| formula | case | theory | remark | ²⁵Mg Fermi contact term a_iso [MHz] | b(²⁵Mg) = (A∥ − a)/2 [MHz] |
|---|---|---|---|---|---|
| periclase (magnesia) | O-site vacancy adjacent to a Ga-for-Mg substitution, charge 0, spin 1/2, about C4v symmetry, nucleus: Mg with 6 O at 2.03 to 2.12 Å, 4.25 Å from the atom with the most spin, mean of 4 alike | r²SCAN on HSE06 geometries | the isotropic part lacks core polarization | -2.56 | -0.20 |